DFT results

compound, space group, system, functional, nearest-neighbor Y-F distance (charge state +1) [Å], "off-center distance of the Y dopant, charge state +1 [Å]", nearest-neighbor Y-F distance (charge state 0) [Å], "off-center distance of the Y dopant, charge state 0 [Å]"
rutile MgF2, P42/mnm, Y on Mg's site, DFT-HSE06, 2.12, 0.01, 2.16, 0.00